Computed values

antipolar orthorhombic (Pbca) HfO2 with La on 12.5% of the cation sites and compensating vacancies on 3.12% of the O sites, the dopants filling adjacent cation planes in turn normal to the polar phase's b axis, stress-free, Hf28La4O62 cell; r2SCAN+rVV10; mean atomic charge of La from Bader analysis 2.13 e; mean atomic charge of Hf from Bader analysis 2.72 e; mean atomic charge of O from Bader analysis -1.36 e
antipolar orthorhombic (Pbca) ZrO2 with La on 6.25% of the cation sites and Cl on 3.12% of the anion sites, stress-free, one quasi-random Zr30La2O62Cl2 cell; r2SCAN+rVV10; mean atomic charge of La from Bader analysis 2.16 e; mean atomic charge of Zr from Bader analysis 2.67 e; mean atomic charge of O from Bader analysis -1.34 e; mean atomic charge of Cl from Bader analysis -0.70 e